| formula | symmetry | case | functional | remark | work function φ [eV] |
|---|---|---|---|---|---|
| Zr₂Ti₂BiSb | No. 107 | (100) slab, thickness t = 7.9 Å | r2SCAN meta-GGA | - | 3.89 |
| ordered Hf₀.₅Ti₀.₅C | No. 59 | (100) slab, thickness t = 9.5 Å | BLYP | - | 3.28 |
| HfCoAl₂ | No. 63 | (001) slab, thickness t = 9.9 Å | HISS | - | 3.85 |
| RhPt₃ | No. 139 | (100) slab, thickness t = 5.8 Å | r2SCAN meta-GGA | - | 5.57 |
| Sr₂Ir | No. 225 | (110) slab, thickness t = 12.6 Å | r²SCAN+D3(BJ)-ATM | - | 2.83 |
| Sc₂CuSe | No. 63 | (010) slab, thickness t = 10.5 Å | r2SCAN meta-GGA | - | 3.58 |
| Ir₈Rh₂Co | No. 12 | (001) slab, thickness t = 5.8 Å | DFT (PBEsol) | - | 4.82 |
| Ca2LaY | P4mm | (110) surface, 5.3 Å film | DFT (PBEsol) | - | 2.86 |
| SrPtIn | - | (001) film, roughly 14 angstroms thick, using the ordered phase's crystallographic axes, outermost platinum atoms replaced by copper | r2SCAN meta-GGA | - | 3.39 |
| MnFeAl₂ | No. 119 | (100) slab, thickness t = 5.4 Å | r2SCAN meta-GGA | - | 4.44 |
| Hf₃S₄Te₂ | No. 12 | sheet, 1 ML | r²SCAN+SOC | - | 4.97 |
| Ag₂AsS₃ | No. 44 | (010) slab, thickness t = 17.1 Å | r²SCAN+D3(BJ)-ATM | - | 5.64 |
| Ta₂Co | No. 140 | (100) slab, thickness t = 12.1 Å | SG4 | - | 3.57 |
| CaMnIrGe₂ | No. 119 | (100) slab, thickness t = 8.0 Å | HISS | - | 3.80 |
| Mo₂Al | No. 164 | (101̄1) slab, thickness t = 8.8 Å | r²SCAN+SOC | - | 3.90 |
| La3IrNi2Sn3 | P-62m | (10-10) surface, 6.4 Å film | HSE06 hybrid DFT | - | 2.56 |
| IrO2 | - | (100) film, about 9 Å thick, with S for the outermost O | optB86b-vdW | - | 5.49 |
| Nb₂Cu₃Al | No. 194 | (101̄0) slab, thickness t = 8.5 Å | r²SCAN+D3(BJ) | - | 3.96 |
| Ti6GaN | R-3 | (11-20) surface, 7.7 Å film | r2SCAN meta-GGA | - | 3.70 |
| Ag₄Cu | No. 166 | (101̄1) slab, thickness t = 9.8 Å | DFT-LDA | - | 4.50 |
| Ir₈Pd | No. 139 | (110) slab, thickness t = 11.5 Å | r2SCAN meta-GGA | - | 5.64 |
| MgHf₂In₃ | No. 123 | (110) slab, thickness t = 8.8 Å | r2SCAN meta-GGA | - | 3.97 |
| beta-TiCu₄ | - | (100) slab, thickness t = 4.5 Å | HISS | - | 4.45 |
| FeCoSb4 | P2/m | (110) surface, 8.4 Å film | HSEsol | doubtful | 4.63 |